DFT results

Crystal & Symmetry & Method & Film's extinction coefficient k at 365 nm & Film's refractive index n at 365 nm \\
\hline
TeTi$_{2}$ & C2/m & r2SCAN, with independent particles & 2.37 & 2.63 \\
Ni$_{2}$Sc$_{2}$Tl & Cmmm & r2SCAN, with independent particles & 2.82 & 2.43 \\
CuMn2O5 & C2/c & r2SCAN+U with the gap of HSE06, with independent particles & 0.75 & 3.07 \\
ordered Zr$_{0.25}$Ti$_{0.75}$N & Cmmm & r2SCAN, with independent particles & 0.80 & 2.14 \\
Au$_{2}$BaBi$_{2}$ & P2$_{1}$/m & r2SCAN, with independent particles & 2.53 & 2.21 \\
La$_{2}$SeSn & I4$_{1}$/amd & r2SCAN, with independent particles & 1.64 & 2.36 \\
SbSc$_{6}$Se$_{4}$ & C2/m & r2SCAN, with independent particles & 1.59 & 2.23 \\
C$_{5}$In$_{4}$Nb$_{2}$ & R-3m & r2SCAN, with independent particles & 1.94 & 3.13 \\